Computed values

When recoil-free γ-ray resonance absorption by antimony-121 in Pt3Ga2Sb (Cmcm, No. 63) is calculated with DFT-r2SCAN, the Sb Mössbauer isomer shift with respect to InSb is 0.42 mm/s, the e²qQ for Sb is 1.41 mm/s, the Vzz at the Sb nucleus is -3.22 ×10²¹ V/m² and the asymmetry parameter of the electric field gradient at Sb is 0.95.

We ran r2SCAN+rVV10 on recoil-free γ-ray resonance absorption by antimony-121 in Au4SnBi2Sb (I4/mmm, No. 139) and found that its Sb Mössbauer isomer shift with respect to InSb is -2.23 mm/s and its e²qQ for Sb is -0.48 mm/s.

We ran DFT-r2SCAN on the 121Sb Mössbauer spectrum of BaNi5Sb2 (Immm) and found that its Sb Mössbauer isomer shift with respect to InSb is 1.78 mm/s, its e²qQ for Sb is 5.62 mm/s, its Vzz at the Sb nucleus is -12.8 ×10²¹ V/m² and its asymmetry parameter of the electric field gradient at Sb is 0.30.

When recoil-free γ-ray resonance absorption by antimony-121 in Ag3Sb (Pmm2, No. 25) is calculated with DFT-r2SCAN, the Sb Mössbauer isomer shift with respect to InSb is -2.56 mm/s, the e²qQ for Sb is -5.07 mm/s, the Vzz at the Sb nucleus is 11.6 ×10²¹ V/m² and the asymmetry parameter of the electric field gradient at Sb is 0.78.

We ran r2SCAN+rVV10 on recoil-free γ-ray resonance absorption by antimony-121 in KMnSb (P4/nmm, No. 129) and found that its Sb Mössbauer isomer shift with respect to InSb is 1.39 mm/s, its e²qQ for Sb is 0.16 mm/s, its Vzz at the Sb nucleus is -0.37 ×10²¹ V/m² and its asymmetry parameter of the electric field gradient at Sb is 0.00.

When recoil-free γ-ray resonance absorption by antimony-121 in Ti4BiSb (I4mm, No. 107) is calculated with DFT-r2SCAN, the Sb Mössbauer isomer shift with respect to InSb is 2.31 mm/s, the e²qQ for Sb is 1.36 mm/s, the Vzz at the Sb nucleus is -3.10 ×10²¹ V/m² and the asymmetry parameter of the electric field gradient at Sb is 0.00.

We ran DFT-r2SCAN on recoil-free γ-ray resonance absorption by antimony-121 in Ni5Pt2Sb (Fmmm, No. 69) and found that its Sb Mössbauer isomer shift with respect to InSb is 2.90 mm/s, its e²qQ for Sb is -2.69 mm/s, its Vzz at the Sb nucleus is 6.14 ×10²¹ V/m² and its asymmetry parameter of the electric field gradient at Sb is 0.28.

We ran DFT-r2SCAN on recoil-free γ-ray resonance absorption by antimony-121 in Ba3AgSbO6 (R-3c, No. 167) and found that its Sb Mössbauer isomer shift with respect to InSb is 7.46 mm/s, its e²qQ for Sb is -0.34 mm/s, its Vzz at the Sb nucleus is 0.78 ×10²¹ V/m² and its asymmetry parameter of the electric field gradient at Sb is 0.00.